First-principles data

B2 AlRh; PBE (remark: doubtful); average electron speed at the Fermi level: 5.030 10⁵ m/s
hexagonal BaVSe3 (space group P6_3/mmc), no spin; RPBE; calculated bandgap energy: 0.00 eV